First-principles data

1. hexagonal ordered In0.5Al0.5N (space group P-6m2), lattice fixed to that of ScAlN2: DFT (PBE) mean distance to the nearest neighbour 2.045 Å, mean distance from the In site to its 5 nearest neighbours 2.102 Å
2. orthorhombic PdKCsBr4 (space group Pmmm), [100]–[010] shear strain: +6.75%: DFT (PBE) mean distance to the nearest neighbour 2.779 Å, shortest distance from K to its first shell of neighbours 3.404 Å, longest distance from K to its first shell of neighbours 3.639 Å